the BiAl2S4(101) surface in P4/nnc, No. 126 (terminated by a half-occupied layer of S, with a half-occupied layer of Al, a half-occupied layer of S, S, Al, S and Bi beneath) was studied in r2SCAN meta-GGA, where its Δz of surface S (positive away from the slab center) equals -0.21 Å.
Within r2SCAN+rVV10 with HSE06 band edges, a V_S center in RhSF in P3m1, No. 156 (at the chemical potential limit most favorable to the defect) (remark: further charges may be stable) is found to have an E_form at the VBM (q = 0) of 2.71 eV, an E_form at the VBM (q = -1) of 3.74 eV and an E_form at the VBM (q = -2) of 5.36 eV.
Cl on S's site in Zn2P2S6 in C2/m (site 8j at 0.25 0.33 0.25) was studied in r2SCAN+rVV10 with HSE06 band edges, where its PL band width W(300 K) for electron capture by the 0 state equals 0.55 eV.
Within r2SCAN meta-GGA, TiNb3S6 in P6_322, No. 182 is found to have a net magnetization of 0.10 μB per atom.
Within r2SCAN meta-GGA, the Ca2BiO4(110) surface in Fd-3m, No. 227 (terminated by a half-occupied layer of CaO2, with CaBiO2 beneath) is found to have a Δz of surface O (positive away from the slab center) of -0.30 Å and a Δz of surface Ca (positive away from the slab center) of -0.20 Å.
Mn on Li's site in LiBa2ReN4 in P21/m was studied in HSE06 hybrid DFT (remark: further charges may be stable), where its (2+/+) level relative to the valence band maximum equals 0.07 eV and its (2+/+) level's depth below the conduction band minimum equals 2.75 eV.
the TlTbS2(10-14) surface in R-3m, No. 166 (S-terminated, with TlTb beneath) was studied in r2SCAN+rVV10, where its surface formation energy equals 0.57 J/m2.
An Y_i center in YWN3 in C2/c, No. 15 was studied in r2SCAN with HSE06 band edges (remark: further charges may be stable), where its (3+/2+) level relative to the valence band maximum equals 2.28 eV, its (3+/2+) level's depth below the conduction band minimum equals 1.09 eV, its (2+/+) level relative to the valence band maximum equals 2.36 eV and its (2+/+) level's depth below the conduction band minimum equals 1.02 eV.
The (01-11) surface of Mg3Nb6O11 in P-3m1 (ending in half a plane of Mg over Nb) was studied in r2SCAN meta-GGA, where its WF equals 2.34 eV.
Within r2SCAN meta-GGA, a neutral N vacancy in Zr3Zn3N in Fd-3m (N-rich) is found to have a formation energy without structural relaxation of 4.68 eV and a variation of the total magnetic moment of 0.0 Bohr magnetons.
Within HSE06 hybrid DFT, the (110) surface of Y3CuO6 in P-1 (ending in O over O and Y, from the bulk band edges) is found to have an electron affinity (EA) of 4.42 eV.
Within r2SCAN meta-GGA, the (10-11) surface of YIr3 in R-3m (ending in half a plane of Y over Ir) is found to have a Δz of surface Y (positive away from the slab center) of -0.42 Å.